Calculated properties

* HfSe2 (space group P6_3/mmc, #194), nanosheet, 3 ML: LDA IP 6.05 eV
* K2Ag2TiTe4 (space group P42/mcm): PBEsol formation enthalpy -0.66 eV atom⁻¹
* cubic Li3Bi, In_Li (next to 4 Bi and 4 Li), doped with 2.08% indium: revPBE (remark: doubtful: the moment doesn't fit the electron count, so bands are partly filled on this k-mesh) net magnetic moment of the simulation cell (spin only) 0.731 μB, maximum spin magnetic moment on a single atom 0.090 μB
* ordered Ga0.2Al0.8As0.6Sb0.4 (space group R3m, #160): PBEsol frequency of the lowest Γ-point optical mode (negative values denote imaginary frequencies) 37.75 cm-1
* Bi5SbTe2Se7, sheet: PBEsol E_vac − E_CBM 4.96 eV
* Mg16ScAl12 (space group I-43m, #217): r2SCAN lattice parameter a 10.41 Å
* ordered Hf0.5Ti0.5O2 (space group P2_1/m, #11), neutral F_i, 24-atom supercell: PBE net magnetic moment of the simulation cell (spin only) 1.001 μB, maximum spin magnetic moment on a single atom 0.124 μB
* La4N3H3(100) surface (space group P2/m, #10), 12.0 Å thick film: PBEsol E_vac − E_CBM 2.58 eV
* SrAgSeF (space group P4/nmm), (100) surface, 8.4 Å film: HSE06@PBE IP 4.40 eV
* Hf2ZrCN2 (space group I4mm, #107): PBEsol (remark: without LO-TO splitting) top zone-centre optical mode 577 cm-1
* AuBr (space group P4_2/ncm, #138), nanosheet, 1-layer-thick film: HSE06@PBE computed minimum direct band gap 2.923 eV
* MoSeTe (space group P63mc): GLLB-SC reciprocal of the direction-averaged inverse hole effective mass 1.156 m₀
* LaHg2(11-20) surface (space group P6/mmm, #191), 7.5 Å thick film: PBEsol nearest-neighbor distance averaged over all atoms 3.058 Å, vertical distance between the film's topmost and bottommost nuclei 5.288 Å
* malayaite (CaSnSiO5), Nb_Si, 1 of 4 replaced: MACE-MPA-0 (machine-learned potential) ΔE_sub 1.63 eV
* SbInSeTe2 (space group R3m, #160), nanosheet, 1-layer-thick film: LDA (remark: doubtful) IP 5.00 eV
* NaCl, thin film exposing the (110) face, t ≈ 8 Å, outermost Na atoms replaced with Li: PBE IP 6.89 eV
* In2O3(110) surface (space group C2/m, #12), 6.4 Å thick film: PBEsol IP 6.78 eV; vs measured: In2O3 (Ia-3): ionisation energy 8.15 eV
* Sr2SbPSe6, sheet: PBEsol nearest-neighbor distance averaged over all atoms 2.511 Å, thickness between the outermost atoms 3.635 Å, lattice parameter a 7.018 Å, average nearest-neighbor distance around Sb (CN = 4) 2.509 Å, average nearest-neighbor distance around P (CN = 4) 2.293 Å
* BaCuF4 (space group Cmc2_1, #36), neutral V_F (site 3 of 4), 24-atom supercell: PBEsol average displacement of first-nearest-neighbor atoms away from the defect site -0.093 Å, maximum host-atom displacement Δr_max 0.742 Å
* PdPb2 (space group I4/mcm), neutral Pd vacancy, 24-atom cell, Pb-rich: PBE (remark: doubtful: it includes the strain energy of another functional's geometry) ΔEf 0.04 eV
* MoRu (space group P-6m2), (11-20) surface, 5.5 Å film: r2SCAN surface energy σ 2.80 J m-2
* HfTaSe2Te2 (space group Pm, #6), nanosheet, 1-layer-thick film: rVV10 D(E) averaged from about 0.2 eV below to about 0.2 eV above EF 0.508 states/eV per atom
* L12 PtAu3 (space group Pm-3m, #221): LDA (remark: doubtful) D(E) averaged from about 0.4 eV below to about 0.4 eV above EF 0.438 states/eV per atom
* NbP (space group I41md), neutral H interstitial, 36-atom cell, P-rich: PET-MAD-S 1.6+D3(BJ) (machine-learned potential) ΔEf 0.01 eV
* RuCo(10-10) surface (space group P-3m1, #164), 6.9 Å thick film: PBE net magnetization 0.85 μB per atom
* MnFeGaAs (space group P2_1, #4): PBEsol D(E) averaged from about 0.2 eV below to about 0.2 eV above EF 0.661 states/eV per atom, spin polarisation of the electronic states near the Fermi level -54.81 %, maximum spin magnetic moment on a single atom 1.841 μB
* LiP5 (space group Pna21), (100) surface, 15.7 Å film: HSE06@PBE IP 4.90 eV
* TaMoSe4 (space group Cm, #8): LDA (VWN) D(E) averaged from about 0.2 eV below to about 0.2 eV above EF 0.537 states/eV per atom
* Cd8Se3STe4 (space group P3m1): PBE (remark: doubtful: the gap is so narrow that the bands may be inverted) reciprocal of the direction-averaged inverse hole effective mass 0.128 m₀
* YAl2N3 (space group Cmc21): rev-vdW-DF2 computed band-gap energy 2.28 eV
* monoclinic GaTe (space group C2/m), sheet, 2 layers: LDA reciprocal of the direction-averaged inverse hole effective mass 0.454 m₀
* ordered Hf0.75Zr0.25N (space group P4/mmm, #123), neutral Zr_Hf (site 2 of 2), 32-atom supercell: LAK D(E) averaged from about 0.4 eV below to about 0.4 eV above EF 0.306 states/eV per atom